Calculated properties

Crystal; Case; Functional; Remark; Result
Ag on Zr's site in amorphous Ru50Zr50; mean over sites; RPBE on r2SCAN geometries; "not checked against measurements; a learned potential made the glass; only 1 site gave a value; sites were chosen for an easy hop of the host's atom"; binding energy with an adjacent zirconium vacancy, positive when binding is favorable -0.02 eV
substitutional Mg on the Zr site in amorphous Cu₅₀Zr₅₀; sample mean, one value per site; r²SCAN; "not checked against measurements; a learned potential made the glass; only 1 site gave a value; sites were chosen for an easy hop of the host's atom"; "binding energy with an adjacent zirconium vacancy, positive when binding is favorable 0.02 eV; activation barrier for a jump into an adjacent vacant Zr site 0.44 eV"